First-principles data

Within r²SCAN+D3(BJ)-ATM, monoclinic strontium pyrophosphate(1 1 0) surface (space group C2/m) (5.7 Å thick film) is found to have a calculated E$_{g}$ of 4.50 eV.
The (1 0 0) face of tetragonal SnGe$_{2}$ (tin germanide) (space group I-4m2) (H-terminated 8.4 Å slab) was studied in HSE, where its ionization potential equals 4.67 eV.
KHg4Bi3 (space group P4/mmm) was studied in optB88-vdW, where its DOS within ~0.4 eV of E$_{F}$ equals 0.399 states/eV per atom.
orthorhombic BiLaMgBaO$_{5}$ (space group Imm2) was studied in CAM-B3LYP, where its calculated E$_{g}$ equals 6.64 eV.
Within LMBJ, an Ir substitutional on Rh (IrRh) in half-Heusler RhScTe (1 out of 8) is found to have a calculated largest energy gap near the Fermi level of 0.768 eV and a calculated gap between the highest occupied and lowest unoccupied levels of 0.768 eV.
Within HSE, a S substitutional on O (SO) (site 2 of 3) in alpha-ZrBaP$_{2}$O$_{8}$ (space group C2/m) (1 out of 32) is found to have a substitutional energy of 2.75 eV.
A sheet of CoI3 (space group R-3) (2 layers) was studied in TM, where its ionization potential equals 5.50 eV.
Within r²SCAN+D3(BJ)-ATM, the (11-20) face of rhombohedral BiGaO$_{3}$ (bismuth gallium oxide) (space group R-3) (5.2 Å thick film) is found to have a surface energy σ of 0.55 J/m2.
The (11-20) face of rhombohedral La$_{2}$CoNiO$_{6}$ (lanthanum cobalt nickel oxide) (space group R-3) (8.1 Å thick film) was studied in GGA-PBEsol (remark: doubtful), where its surface energy σ equals 1.14 J/m2.
A N substitutional on S (NS) (site 2 of 3) in orthorhombic MoTa$_{3}$S$_{6}$Se$_{2}$ (space group Imm2) (1 out of 12) was studied in r²SCAN+D3(BJ), where its DOS within ~0.4 eV of E$_{F}$ equals 0.410 states/eV per atom.
Within HSE, the (010) surface of Mg2Cd2ZnS5 (space group Cm) (6.0 Å film) is found to have a conduction band minimum below the vacuum level of 3.25 eV.
Within GGA-PBEsol, a Cu substitutional on Zn (CuZn) (3-fold site) in monoclinic Sr$_{2}$PdZn$_{5}$ intermetallic (space group P2$_{1}$/m) (1 out of 20) is found to have a substitutional energy of 0.45 eV.